First-principles data

At the r2SCAN+rVV10 level, trigonal palladium monocarbide (P$\bar{3}$) (remark: the magnetic order is undecided) shows a maximum local moment m$_{max}$ of 0.47 Bohr magnetons, a magnetisation μ$_{0M}$ of 0.21 T, an absolute spin polarisation at the Fermi level of 78 % and a ferromagnetic stabilization energy relative to the lowest competing magnetic order of 0.0 meV per magnetic atom.

At the r2SCAN+U level, SrBiCoSbO6 (R3) shows a maximum local moment m$_{max}$ of 2.62 Bohr magnetons, a magnetisation μ$_{0M}$ of 0.00 T and a ferromagnetic stabilization energy relative to the lowest competing magnetic order of -1 meV per magnetic atom.

At the r2SCAN level, NaPbNdIrO6 (P21) (remark: 4f moments left out) shows a maximum local moment m$_{max}$ of 1.00 Bohr magnetons, a magnetisation μ$_{0M}$ of 0.00 T and a ferromagnetic stabilization energy relative to the lowest competing magnetic order of -109 meV per magnetic atom.

According to r2SCAN+U, rhombohedral MoNi$_3$O$_6$ (R3) has a maximum local moment m$_{max}$ of 1.65 Bohr magnetons, a magnetisation μ$_{0M}$ of 0.00 T and a ferromagnetic stabilization energy relative to the lowest competing magnetic order of -8 meV per magnetic atom.